PBE gives LaLuO8Ta2 (P2) a formation energy from the elements of -3.23 eV per atom.
SCAN gives CuZr (Pm-3m) (remark: doubtful: it includes the strain energy of another functional's geometry) a formation energy from the elements of -0.16 eV per atom.
As measured, ZnTe (F-43m) has a formation enthalpy of -28.1 kcal/mol, or -0.609 eV/atom (298 K). PET-OMat-S (machine-learned potential) predicts that wurtzite zinc telluride has a formation energy from the elements of -0.47 eV per atom.
PBEsol gives Na2NbO6Ta (Pm) a formation energy from the elements of -2.65 eV per atom.